the aqueous cleavage of the Ge-O bond of Ge(GeH3)3-OGeH3 (a cluster model of germanium's native oxide) by OH⁻, 3 further explicit waters, etchant at 1 mol/L, associative path | ωB97M-V/SMD//B3LYP-D4 (remark: this method missed its lab check; no saddle was found, so a constrained structure stands in for it) | Gibbs energy of the second transition state relative to the separated reactants (Ge-O breaks, 25 °C): 34.8 kJ/mol
atomic H adsorbed on Ru(0001) precovered with 1.9 (Cp) per nm², 1.59 nm² cell | r2SCAN+rVV10//rev-vdW-DF2 (remark: the same calculation in rev-vdW-DF2 missed its lab check on clean surfaces) | formation energy (against H2(g)): -0.69 eV
hydroxylated α-Al2O3(0001), with 15.3 bridging OH per nm², band of the C-C stretch of CH bonded to two C and Hf (mixed with the bend of CH bonded to two C and Hf; the 2nd highest in wavenumber of 4 such; 2 modes per cell) at the reacting site after the step O-H* + Hf(MeCp)2Me(OMe) → O-Hf(MeCp)2(OMe)* + CH4, 1.4 nm² cell | GGA-PBEsol (remark: not checked against measurements; the product may have lower forms) | infrared intensity (per cell, field normal to the surface): 0.5 km/mol
vertical heterostructure of one SnS2 monolayer on one polar α-In2Se3-type Ga2S3 monolayer, commensurate 1×1 on 1×1 cell with the polar layer strained, on reversal of that layer's dipole to point toward SnS2 instead of away | rev-vdW-DF2 with spin-orbit coupling (remark: not checked against measurements) | change in the valence band offset (SnS2's edge minus the polar layer's): -1.313 eV | change in the conduction band offset (SnS2's edge minus the polar layer's): -1.504 eV | change in the mean electrostatic potential at SnS2's atoms relative to the polar layer's: 1.274 V
Ti substituting for Ni at the Σ3 (112)[1-10] symmetric tilt grain boundary in CsCl-type NiAl, solute coverage 2.49 atoms/nm² | r²SCAN | shortest Ti-Al distance: 2.50 Å | shortest Ti-Ni distance: 2.72 Å | Bader charge of the Ti solute: 0.95 e | expansion normal to the boundary, relative to the clean one: 0.13 Å
CH2/TiN(100) adsorption system with a bare substrate, undissociated, 0.86 molecules/nm² | vdW-DF2 | shortest bond from adsorbate C to surface Ti: 2.20 Å
gaseous SnBrI, name: bromoiodotin | ωB97M-V//ωB97X-D3(BJ) | ground-state spin multiplicity: 1
the gas-phase dissociation NiCl2(OH2)⁺ → NiCl2⁺ + H2O | ωB97M-V//ωB97X-D3(BJ) (remark: not checked against measurements; spin-contaminated; a ground state's spin is unsure) | dissociation energy at 0 K: 2.00 eV
amorphous SiO2 surface with an OH density of 4.1 nm⁻², reaction O-H* + SiH3(NiPr2) → O-SiH3* + HNiPr2 (first ligand exchange), surface cell area 1.45 nm² | transition-state theory on HSE06-D3(BJ)//r2SCAN+rVV10 (remark: r2SCAN+rVV10 missed its lab check on barriers; one patch of a glass that a learned potential made; the products lie above the transition state; the reference surface relaxed to a lower form) | log10 of the rate constant of crossing the barrier in s⁻¹ (from the adsorbed state, 100 °C): 8.3 | log10 of the rate constant of crossing the barrier in s⁻¹ (from the adsorbed state, 200 °C): 9.1 | log10 of the rate constant of crossing the barrier in s⁻¹ (from the adsorbed state, 300 °C): 9.6 | log10 of the rate constant of crossing the barrier in s⁻¹ (from the adsorbed state, 400 °C): 10.0
W(110) (clean surface), reaction ZrCl4 → ZrCl3* + Cl* at a full inhibitor layer of (dimethylamino)trimethylsilane (bound by SiMe3(NMe2) → SiC5H14N* + ½ H2; 2.0 per nm²), 1.48 nm² supercell, gas pressure 10 Pa | transition-state theory on r2SCAN+rVV10 (remark: not checked against measurements; a higher saddle may lie on the way; an unconfirmed saddle; the inhibitors move aside, over an unknown barrier; the product can fall back, so it assumes a further step that takes 1 s; with estimated vibrations) | log10 of the net rate per site in s⁻¹, ignoring competing reactions (150 °C): 4.2 | log10 of the net rate per site in s⁻¹, ignoring competing reactions (250 °C): 4.0 | log10 of the net rate per site in s⁻¹, ignoring competing reactions (350 °C): 3.4
Al2CuMg (space group Cmcm), (010) top surface, current along [100], single crystal with fully diffuse surfaces | r2SCAN + a Boltzmann size-effect model (remark: not checked against measurements; its bulk resistivity comes from a calculation that missed its lab check) | thin-film resistivity at 295 K (5 nm thick): 10.5 μΩ cm | thin-film resistivity at 295 K (10 nm thick): 8.32 μΩ cm | thin-film resistivity at 295 K (20 nm thick): 7.05 μΩ cm
substitutional Ru impurity at a lattice site 3.0 Å beneath the (100) surface of Mo | rev-vdW-DF2 | height of Ru above the clean surface's top atoms: -3.01 Å | displacement of Ru from the lattice site: 0.02 Å | distance from Ru to the nearest Mo: 2.73 Å | Bader charge of Ru: -0.71 e | largest displacement of a host atom: 0.05 Å